## out-diffusion of B toward the ferromagnetic Ni(100) surface, 1.8 B atoms/nm², from its most stable site up to 2.15 Å deep to that on the surface
rev-vdW-DF2 results
remark: not checked against measurements; a host atom moved far off its site
E_a (overall, without ZPE): 0.53 eV
zero-point energy correction to the barrier: -0.02 eV
frequency factor at 300 °C: 7.7e+12 s⁻¹

## orthorhombic dinickel silicide (Pnma), Na diffusing by the vacancy mechanism, on Ni's site, paired with a vacancy of Ni, axes b < a < c
PBEsol on r²SCAN geometries results
remark: not checked against measurements; activation energies built on it missed their lab check
E_m along [100]: 1.58 eV
upper estimate of the hopping barrier for two-dimensional migration within the (001) plane: 1.73 eV
upper bound on the 3D migration barrier: 1.90 eV
maximum saddle-point energy of the dopant-moving jumps, with the lowest dopant–vacancy pair as zero: 1.07 eV

## hexagonal gallium(III) nitride, defect pair of As on the N site and Mn on the Ga site, charge 0, spin 2, about C3v symmetry, nucleus: Mn with 3 N at 1.99 to 2.00 Å and 1 As at 2.31 Å, part of the defect and with the most spin
PBEsol on HSE06 geometries results
remark: transition-metal guests' couplings missed their lab check; the orbital term is left out, and may be large
isotropic ⁵⁵Mn HFC a_iso: -78.0 MHz
axial hyperfine constant b(⁵⁵Mn) (A∥ = A_iso + 2b): -25.2 MHz

## W2C (P-31m), dissolved Pt, rich limits set by the pure elements or spontaneous vacancies, ignoring other compounds
RPBE on r²SCAN geometries results
remark: not checked against measurements
W-rich equilibrium activation enthalpy of interstitial diffusion, with its most stable site as the zero of energy: 4.77 eV
C-rich equilibrium activation enthalpy of interstitial diffusion, with its most stable site as the zero of energy: 4.83 eV

## ferroelectric orthorhombic hafnium dioxide, defect pair of N on the O site and Sr on the Hf site, charge 0, spin 1/2, on the O site with 3 Hf at a mean 2.10 Å, about C1 symmetry, nucleus: O with 3 Hf at 2.06 to 2.15 Å, 2.65 Å from the atom with the most spin
PBEsol on HSE06 geometries results
remark: the electron may be partly the host's own
a_iso(¹⁷O): -10.8 MHz
A_dip(¹⁷O) (A∥ = A_iso + 2A_dip): -6.88 MHz
¹⁷O quadrupole coupling constant: 2.15 MHz
spin-up minus spin-down electron count in the atom's Voronoi cell: 0.043 electrons

## PtAl2 (Fm-3m), Au migration by the vacancy mechanism, on Al's site, paired with a vacancy of Al, rich limits set by the pure elements or spontaneous vacancies, ignoring other compounds
optB86b-vdW on r²SCAN geometries results
remark: the same calculation in r2SCAN missed its lab check; an upper bound; diffusion in real samples may be far faster
diffusion activation energy at the equilibrium vacancy concentration under Pt-rich conditions: 1.82 eV
diffusion activation energy at the equilibrium vacancy concentration under Al-rich conditions: 3.15 eV

## wurtzite GaN with Sr on 25% of the cation sites and Si on 25% of the cation sites, stress-free, one quasi-random Ga24Sr12Si12N48 cell, single domain
HSE results
remark: not checked against measurements
stiffness coefficient C11: 200 GPa
stiffness coefficient C12: 92 GPa
stiffness coefficient C13: 57 GPa
stiffness coefficient C33: 216 GPa
stiffness coefficient C44: 56 GPa

## an interstitial O2 molecule in amorphous Ga-Zn oxide (Ga:Zn = 5:1), at a site beside a void where it rests at charge 0 as a triplet O2 molecule, with O bonded to no metal, and O bonded to no metal
DD-PBE0 results
remark: a learned potential made the glass; not checked against measurements, and a related check on crystals missed; one site in one model
effective correlation energy U_eff: 0.38 eV

## pristine palladium (111) substrate, C atom (in C2H5; bonded to 3 H and C; one of 2 alike) of reacted GaEt3 (split into C2H5Ga (on Pd) and 2 × C2H5 (on Pd)), coverage 0.95 per nm²
PBEsol ΔSCF on r²SCAN+rVV10 geometries results
remark: not checked against measurements; other products may be lower
C 1s CLS (reference: C bonded to 3 H and C in gas-phase Et3Ga, work function φ of the adsorbate-free surface added): -1.06 eV

## dimerized (100) face of Si0.5Ge0.5, each dimer carrying OH on its silicon atom and H on its germanium atom, with the OH groups zigzagging from side to side along the row, B atom (bonded to 3 Cl, and to O of the surface) of intact adsorbed BCl3, coverage 0.82 per nm²
r²SCAN+rVV10 results
remark: one random arrangement of the alloy
min. B-Cl bond distance: 1.81 Å
longest B-Cl bond distance: 1.86 Å
adsorbate–substrate bond distance d(B–O): 1.54 Å
z coordinate relative to the highest non-hydrogen atom of the slab without adsorbate: 0.8 Å

## single Ag adatom on clean GaAs(110)
GGA-PBEsol results
remark: the same calculation in r2SCAN+rVV10 missed its lab check on barriers
hopping diffusion barrier E_hop along the lowest-barrier direction: 0.089 eV
adatom migration barrier for hopping in the second most favorable direction: 0.824 eV

## SiO2 α-quartz (0001) with 9.7 geminal Si–OH per nm², following replacement of 9.7 OH per nm² with F, one impact of a neutral 50 eV Ar atom, incident along the normal, on a line that passes 1.19 Å from F 1.3 Å above the top and 1.39 Å from Si at the top, slab at 0 K, depths below the host's highest atom, negative above it
r²SCAN molecular dynamics results
remark: one trajectory, not a mean
potential energy change at 28.3 fs: 10.59 eV
potential energy change at 34.3 fs: 21.10 eV
potential energy change at 39 fs: 23.64 eV
potential energy change at 81.8 fs: 29.94 eV
potential energy change at 204.6 fs: 25.49 eV
potential energy change at 322.2 fs: 17.62 eV

## SiH4(ads) → SiH3(ads) + H(ads) on NiSi2(111) (Si termination, Ni precoverage 15.6 nm⁻²), 1.15 nm² cell
RPBE//rev-vdW-DF2 results
remark: it binds differently on the clean surface
change in apparent activation energy relative to the clean surface, both measured from the gas phase: -1.86 eV

## a-Al2O3 (7.2 OH/nm²), F atom (bonded to Al of the surface; accepting an H bond from O; one of 2 alike) of reacted ClF3 (split into ClFO (with O from the slab, with no bond to the surface) and 2 × F (on Al)), coverage 0.90 per nm²
HSE06 ΔSCF on r²SCAN+rVV10 geometries results
remark: not checked against measurements; one small patch, and a learned potential made the glass; the surface is metastable, as it has a lower form; other products may be lower
F 1s binding energy shift with respect to the mean F bonded to Cl in the free ClF3 molecule (3 atoms): -4.27 eV

## gaseous NbF5(NCMe), name: (acetonitrile)pentafluoroniobium
binary-encounter-Bethe (BEB) theory on Hartree-Fock orbitals with an ωB97M-V threshold results
remark: not checked against measurements; its ionization threshold is unsure
total electron-impact ionization cross section at 15 eV: 0.0736 Å²
total electron-impact ionization cross section at 20 eV: 1.37 Å²
total electron-impact ionization cross section at 30 eV: 5.57 Å²
total electron-impact ionization cross section at 50 eV: 10.1 Å²
total electron-impact ionization cross section at 70 eV: 12.1 Å²
total electron-impact ionization cross section at 100 eV: 13.0 Å²

## WSi2 (I4/mmm), Zr on W's site, rich limits set by the pure elements or spontaneous vacancies, ignoring other compounds
PBEsol on r²SCAN geometries results
remark: not checked against measurements; may not be converged with the cell's size
heat of solution of bulk zirconium at the W-rich limit: 0.32 eV
heat of solution of bulk zirconium at the Si-rich limit: -1.02 eV

## HfZrO4 (Pc), Si on Hf's site next to a vacancy of O, on the O site with 2 Hf + 1 Zr neighbours at a mean 2.11 Å, net spin 0 μB at charge 0 and 1 μB at charge -1, in a metastable form at charge 0
DD-r²SCAN results
remark: one vibration describes it poorly; such barriers missed their lab check, and real ones can be far lower
electron capture barrier from Marcus theory (initial charge state 0): 0.01 eV

## gas-phase dissociative electron attachment e⁻ + Zr(NHMe)(NMe2)3 → Zr(NMe2)3⁻ + NHMe
B2GP-PLYP-D3(BJ)//ωB97X-D3(BJ) results
remark: not checked against measurements
thermochemical onset at 0 K: 3.83 eV

## 4H-carborundum (P6_3mc), Mo on the Si site, 4H polytype, charge +1, spin 1/2, on the quasi-cubic site of Si, about Cs symmetry, nucleus: C with 3 Si at 1.88 to 1.92 Å and 1 Mo at 1.97 Å, 1.97 Å from the atom with the most spin
HSE results
carbon-13 contact hyperfine coupling: -13.5 MHz
¹³C anisotropic hyperfine parameter b (A∥ = a + 2b): 1.41 MHz
spin-up minus spin-down electron count in the atom's Voronoi cell: 0.008 electrons
integrated s spin density inside the atomic PAW sphere: -0.002 electrons
local p-channel spin population (PAW-sphere projection): -0.011 electrons

## O-deficient monoclinic Hf0.75Zr0.25O2 (P21/c) with 6.25% of O sites vacant and uncompensated, stress-free, one quasi-random Hf24Zr8O60 cell
HSE06 on r²SCAN+rVV10 geometries results
remark: not checked against measurements
energy difference from the polar Pca2_1 phase, E − E(Pca2_1): -50.4 meV per formula unit

## a-InGaZnO (In:Ga:Zn = 3:2:1), Zn atom (bonded to 4 O; to 5 O without the defect; 2.28 Å from the defect) at an O vacancy holding one H (charge +1; as H on metal; the missing O was bonded to 1 In, 1 Ga and 2 Zn; nearest metals In at 2.0 Å, Zn at 2.1 Å, Zn at 2.3 Å, Ga at 2.5 Å and In at 3.6 Å)
r²SCAN results
remark: such values missed their lab check; a learned potential made the glass; includes a lasting rearrangement of the glass
nuclear quadrupole coupling constant C_Q of ⁶⁷Zn: 16.5 MHz
electric field gradient asymmetry parameter: 0.07

## zinc blende Al0.75Sc0.25N with Ca on 8.33% of the cation sites and Ti on 8.33% of the cation sites, stress-free, one quasi-random Al28Sc12Ti4Ca4N48 cell
LDA results
remark: not checked against measurements
energy referenced to the wurtzite polymorph: 120.6 meV per formula unit

## reaction acac* → CH3CCHC(CH3)O* + O* on Al/Cu-terminated θ-CuAl2(101), acac: acetylacetonate
optB88-vdW//rev-vdW-DF2 results
remark: the same calculation in rev-vdW-DF2 missed its lab check
activation energy from the adsorbed reactant: 0.36 eV

## H-capped InP(001)-2×2, neutral O atom on P's site, one H on each dimer, 1.39 nm² cell
r²SCAN+rVV10 results
average oxygen–host bond length (oxygen in the third atomic layer): 2.25 Å
d̄_O-host, fifth atomic layer: 2.29 Å
mean length of the O atom's bonds to the host (in the seventh atomic layer): 2.28 Å
mean O–host bond length in the ninth atomic layer: 2.29 Å

## a-InGaZnO (In:Ga:Zn = 2:1:3), Zn atom (bonded to 3 O and 1 H; to 4 O without the defect; 1.73 Å from the defect) at an O vacancy holding one H (charge -1; as H on metal; the missing O was bonded to 1 Ga and 3 Zn; nearest metals Ga at 1.8 Å, Zn at 1.9 Å, Zn at 2.5 Å, Zn at 2.9 Å and Zn at 3.3 Å)
r²SCAN results
remark: not checked against measurements; a learned potential made the glass; it may ionize in a larger cell; metals trap two of the electrons, and in HSE06 such forms are almost never as stable as charge +1; without the cell's charged background, about 0.2 eV higher per unit of positive charge; with the core hole its sign may differ
initial-state ΔBE(Zn 1s) vs. the Zn mean in the defect-free film: 0.30 eV
initial-state Zn 1s core-level binding energy shift relative to the same atom in the defect-free structure: 0.65 eV

## fluorinated wurtzite ZnO(10-10), with 11.9 F per nm², surface F atom (bonded to Si of the adsorbate; 0.1 Å above the adsorbate-free surface's top heavy atom) beside reacted SiH2I2 (split into FH2ISi (with F from the slab, with no bond to the surface) and I (on Zn)), coverage 0.75 per nm²
PBEsol ΔSCF on r²SCAN+rVV10 geometries results
remark: its lab check passed, but had no case like this; the surface is metastable, as it has a lower form; other products may be lower
F 1s binding energy (referenced to the vacuum level of the adsorbate-free surface, calibrated to one measured line): 692.48 eV

## amorphous In-Zn-O with In:Zn = 1:1, O atom (bonded to 2 In and 2 Zn; 3.01 Å from the defect) at interstitial H (charge -1; as H on metal; nearest metals In at 1.8 Å, Zn at 2.6 Å, In at 3.1 Å, Zn at 3.1 Å and Zn at 3.1 Å)
r²SCAN results
remark: such values missed their lab check; a learned potential made the glass; usually not the lowest form at this charge
C_Q (e²qQ/h) of ¹⁷O: -2.17 MHz
electric field gradient asymmetry parameter: 0.60

## reactant-side complex (gas-phase ligand exchange, GaH2(CH3) + AlH3 → GaH3 + AlH2(CH3)), singlet
PBE0-D3(BJ)//ωB97X-D3(BJ) results
remark: not checked against measurements
relative enthalpy ΔH at 298 K (isolated reactants taken as zero): -134.8 kJ mol⁻¹

## amorphous In-Zn oxide (In:Zn = 1:2), O atom (bonded to 1 In and 3 Zn at 1.96 to 2.18 Å), defect-free, quenched sample 5
HSE06 on r²SCAN geometries results
remark: such values missed their lab check; a learned potential made the glass
C_Q (e²qQ/h) of ¹⁷O: 3.21 MHz

## amorphous In-Ga-O with In:Ga = 1:2, O atom (bonded to 3 Ga at 1.88 to 1.95 Å), defect-free, quenched sample 3
r²SCAN results
remark: such values missed their lab check; a learned potential made the glass
C_Q (e²qQ/h) of ¹⁷O: 6.25 MHz
electric field gradient asymmetry parameter: 0.22

## amorphous In-Zn oxide (In:Zn = 2:1), O atom (bonded to 4 In; 3.33 Å from the defect) at interstitial H (charge +1; as a hydroxyl; nearest metals Zn at 2.4 Å, In at 2.6 Å, In at 2.8 Å, In at 2.9 Å and In at 3.0 Å)
LAK on r²SCAN geometries results
remark: such values missed their lab check; a learned potential made the glass; the structure isn't a minimum in HSE06
C_Q (e²qQ/h) of ¹⁷O: 2.66 MHz

## reaction (CH3)2NNH2* → N(CH3)2* + NH2* on Ru(0001) precovered with 2.9 tmm per nm², 1.02 nm² cell, tmm: trimethylenemethane
RPBE//rev-vdW-DF2 results
change in apparent activation energy relative to the clean surface, both measured from the gas phase: 2.27 eV